Calculated properties

4H-SiC (space group P6₃mc, #186), interstitial O atom (Oᵢ), 4H phase, charge q = 0 by r2SCAN meta-GGA (remark: rough, as an atom is too loosely held to be harmonic; its structure depends on the supercell's size) => radial force constant of the shortest O–C pair 27.4 eV/Å², radial force constant of the shortest O–Si pair 32.2 eV/Å², k_stretch(O–Si) for the 2nd closest Si atom to O 1.3 eV/Å², O–Si bond-stretching force constant k (3rd closest Si atom) -2.0 eV/Å², spring constant along the line from oxygen to the 4th closest silicon atom 1.7 eV/Å², k_stretch(O–C) for the 2nd closest C atom to O 7.4 eV/Å²
Sn substituting for one Ru atom 3.9 Å beneath the stepped Ru(101̄5) surface by r2SCAN+rVV10 on rescaled rev-vdW-DF2 geometries (remark: the same calculation in rev-vdW-DF2 missed its lab check on pure metals) => substitutional energy of Sn at the Ru site (reference states: crystalline α-Sn and Ru) 0.57 eV
bilayer of a-HfO₂ on top of a-SiO₂, O atom (bonded to 1 Si at 1.61 Å and 1 Hf at 1.94 Å with an angle of 135°; 2.8 Å from the defect's centre; 0.4 Å into the amorphous SiO2 from the interface) at an O vacancy (charge 0; 0.3 Å into the amorphous HfO2 from the interface) in a stack by r2SCAN ΔSCF on HSE06 geometries (remark: atoms' shifts narrowly missed their lab check; one small model of the interface; includes this model's interface dipole) => ΔEB(O 1s) referenced to the average line position inside the a-HfO₂ layer without the defect 0.09 eV
gaseous IrBr, name: iridium monobromide by PBE0-D3(BJ)//ωB97X-D3(BJ) (remark: not checked against measurements; includes a large, rough spin-orbit shift) => EA (vertical) 1.75 eV
*NH₃ → *NH₂ + *H on CO*-precovered Mo(110), 12.5 CO* nm⁻², A = 1.12 nm² by harmonic transition-state theory on r2SCAN+rVV10//rev-vdW-DF2 (remark: the same calculation in rev-vdW-DF2 missed its lab check on clean surfaces' barriers) => log10(kf/s⁻¹) at 200 °C 2.3, log10(kf/s⁻¹) at 300 °C 4.1, log10(kf/s⁻¹) at 400 °C 5.4
gaseous Fe(CO)3(OH2)⁻, doublet, in loosely held pieces, anion of: aquatricarbonyliron by ωB97M-V//ωB97X-D3(BJ) (remark: a ground state's spin is unsure) => ΔE_elec (quartet − doublet) 0.39 eV
amorphous InGaZnO4 (cooled at 3 K/ps), O atom (bonded to 1 In, 2 Ga and 1 Zn at 1.87 to 2.51 Å), defect-free, quenched sample 3 by HSE06 on r2SCAN geometries (remark: such values missed their lab check; a learned potential made the glass) => ¹⁷O NMR quadrupolar coupling parameter C_Q 3.95 MHz
a-TiO₂ slab with 4.1 surface OH per nm², HfCl4 adsorbed on a full inhibitor layer of 3-hexyne (bound by hexyne + H* → C6H11*; 2.7 per nm²), supercell area of 1.46 nm² by rev-vdW-DF2//r2SCAN+rVV10 (remark: not checked against measurements; one patch of a glass that a learned potential made) => adsorption energy for molecular (undissociated) adsorption, negative if favorable -1.58 eV
p(2×2)-O/Ir(111) (0.25 ML, fcc hollow), C atom (in C6H15O3Si; bonded to 3 H and C; 5.3 Å above the adsorbate-free surface's top heavy atom; one of 2 alike) of reacted Si(OEt)4 (split into C6H15O3Si (on Ir and O) and C2H5O (on Ir)), 0.98 nm⁻² coverage by PBEsol ΔSCF on r2SCAN+rVV10 geometries (remark: not checked against measurements; other products may be lower; the hole is probably overscreened in this small cell; a charge-transfer final state, so the main line may lie higher) => core-level C 1s binding-energy shift (relative to C bonded to 3 H and C in gaseous Si(OEt)4, after adding the adsorbate-free surface's work function) 0.64 eV
[Al(H₃SiO₄)(H₂O)₅]²⁺ in aqueous solution, octahedral, singlet, ligand bound by 1 O, protonated at O ×3; ligand, in any protonation state: silicate by ωB97M-V/SMD//B3LYP-D4 with no outer waters => Al-O(ligand) bond order (Wiberg) 0.53, minimum Al–water Wiberg bond order 0.35, maximum aluminum–water bond order (Wiberg) 0.36
beta-Si3N4 (space group P63/m), P on N's site, on the N site with 3 Si neighbours at a mean 1.74 Å, net spin 0 μB at charge 0 and 1 μB at charge -1 by DD-r2SCAN (remark: one charge is never the lowest (negative U); the carrier changes its orbital on the way; such barriers missed their lab check, and real ones can be far lower) => Marcus barrier for electron capture in charge state 0 0.03 eV
reaction CHCCHCHC* → CCHCHC* + CH* on Mo/Si-terminated tetragonal MoSi2(110) by RPBE//rev-vdW-DF2 => barrier height from the adsorbed reactant to the transition state 1.39 eV
Pca21-phase Hf₀.₅Zr₀.₅O₂ with tin on 6.25% of its cation sites and charge-uncompensated vacancies on 1.56% of its O sites, zero stress, single Hf₁₅Zr₁₅Sn₂O₆₃ SQS, homogeneous polarization switching via the tetragonal phase by r2SCAN+rVV10 => volume per cation at the transition state 33.70 Å³, calculated band gap Eg (at the transition state) 3.19 eV
amorphous In-Ga-Zn oxide (In:Ga:Zn = 1:3:6), O atom (bonded to 1 Ga and 2 Zn; 2.18 Å from the defect) at interstitial H (charge -1; as a hydroxyl; nearest metals Zn at 2.4 Å, Zn at 2.4 Å, In at 2.6 Å, Zn at 2.7 Å and Zn at 2.7 Å) by r2SCAN meta-GGA (remark: not checked against measurements; a learned potential made the glass; metals trap two of the electrons, and in HSE06 such forms are almost never as stable as charge +1; without the cell's charged background, about 0.2 eV higher per unit of positive charge; with the core hole its sign may differ) => initial-state O 1s core-level binding energy shift relative to the O average in the defect-free film -0.28 eV, initial-state O 1s core-level shift (CLS) from the same atom's binding energy in the pristine structure 0.09 eV
a-SiO₂ slab with 4.1 surface OH per nm², reaction O-[C6H15Si]* + HfCl4 → O-HfCl3* + [C6H15Si]Cl at a full inhibitor layer of butyl(dimethylamino)dimethylsilane (bound by SiMe2(nBu)(NMe2) + H* → SiC6H15* + C2H7N; 2.1 per nm²), less one molecule per cell,, A = 1.45 nm², P = 10 Pa by transition-state theory on optB88-vdW//r2SCAN+rVV10 (remark: not checked against measurements; one patch of a glass that a learned potential made; the slab has a lower form; with estimated vibrations) => log10 of the site-normalized net reaction rate in s⁻¹ at 150 °C, with competing channels neglected -6.9, log10 of the site-normalized net reaction rate in s⁻¹ at 250 °C, with competing channels neglected -5.7, log10 of the site-normalized net reaction rate in s⁻¹ at 350 °C, with competing channels neglected -4.9
Si(100)-(2×1):Cl with one Cl per dimer atom, etch step (*O)(*Si)(*SiCl)SiCl + HCl(g) → (*Si)(*SiCl)SiCl2···*OH (HCl adding across the Si-O back bond; O inserted in one of its back bonds), in-plane cell area of 1.18 nm² by RPBE//r2SCAN+rVV10 (remark: r2SCAN+rVV10 missed its lab check on barriers) => activation barrier relative to the adsorbed reactants 1.85 eV, ΔETS vs. isolated reactants 1.88 eV, Ea,rev 0.06 eV, overall activation barrier ΔE‡ (largest uphill difference between any state and a subsequent one) 1.88 eV
amorphous ternary oxide containing indium and gallium in a mole ratio of 2 to 1, In atom (bonded to 6 O; 3.86 Å from the defect) at an O vacancy holding one H (charge +1; as H on metal; the missing O was bonded to 2 In and 1 Ga; nearest metals In at 1.9 Å, In at 2.1 Å, Ga at 2.6 Å, Ga at 3.1 Å and Ga at 3.3 Å) by HSE06 on r2SCAN geometries (remark: such values missed their lab check, which had only other elements; a learned potential made the glass; the sign means little, as η is near 1) => C_Q(¹¹⁵In) -81 MHz
zinc-blende SiGe, complex of a Si vacancy defect and a B atom occupying a Ge lattice site (VSi–BGe), ordered compound, not a random alloy, M_tot(q = -1) = 2 μB, M_tot(q = -2) = 1 μB by DD-r2SCAN (remark: the spin is unsure; the pair isn't bound at some charges; the carrier changes its orbital on the way; such barriers missed their lab check, and real ones can be far lower) => Marcus barrier for electron capture in charge state -1 0.02 eV, Marcus activation energy for hole capture by the defect in charge state -2 1.07 eV
amorphous ternary oxide containing gallium and zinc in a mole ratio of 1 to 1, Zn atom (bonded to 4 O; 3.65 Å from the defect) (the lower in coupling of 2 such) at an O vacancy holding two H (charge +2; as one H on metal and a hydroxyl; the missing O was bonded to 2 Ga and 2 Zn; nearest metals Ga at 1.8 Å, Zn at 2.6 Å, Zn at 2.9 Å, Ga at 3.0 Å and Zn at 3.1 Å) by HSE06 on r2SCAN geometries (remark: such values missed their lab check; a learned potential made the glass) => ⁶⁷Zn quadrupole coupling C_Q (eQV_zz/h) -30.6 MHz
orthorhombic antipolar HfO₂ (space group No. 61, Pbca) containing aluminum on 3.12% and niobium on 3.12% of its cation sites, fully relaxed Hf₃₀AlNbO₆₄ supercell, one special quasi-random structure by r2SCAN meta-GGA (remark: not checked against measurements) => shortest cell edge in the pseudocubic setting 4.994 Å, intermediate pseudocubic lattice parameter 5.051 Å, long-axis lattice parameter of the pseudocubic cell 5.211 Å
pristine Co(0001), C atom (in C2H6Si; bonded to 3 H and Si; one of 2 alike) of reacted SiMe3Cl (split into C2H6Si (on Co), CH3 (on Co) and Cl (on Co)), 1.19 nm⁻² coverage by RPBE ΔSCF on r2SCAN+rVV10 geometries (remark: its lab check passed, but had no case like this; other products may be lower) => C 1s core-level binding energy relative to EF (calibrated against one experimental peak) 283.77 eV
Si(SiH₃)(NH₂)(OH)–H in an aqueous environment, before the bond indicated by the dash is attacked by ωB97M-V/SMD//B3LYP-D4 => Si–H(leaving group) Wiberg bond index 0.90, q_IAO(central Si) 1.16 e, IAO charge on the leaving H -0.18 e, HOMO energy -9.771 eV, LUMO level (possibly a diffuse orbital) 0.969 eV
an extra F atom in amorphous TiN, mean over cells by r2SCAN meta-GGA (remark: not checked against measurements; a cell of the glass isn't fully settled; a most stable site has a host atom moved to another place, and a lower one may have been missed; a learned potential made the glass) => zero-point correction to the solution energy at the most stable site (from F2 gas) 0.02 eV, zero-point correction to the activation energy of diffusion 0.01 eV
polar o-HfO₂ with 6.25% of the cations replaced by La and 1.56% of the O sites left vacant as compensation, fully relaxed Hf₃₀La₂O₆₃ supercell, one special quasi-random structure by r2SCAN meta-GGA => tr(ε^S)/3 (static, relative) 22.8, static dielectric constant along the long a axis at fixed strain 20.4, εb at fixed strain (static) 24.0, polar-axis (c) static dielectric constant, strain-clamped 23.8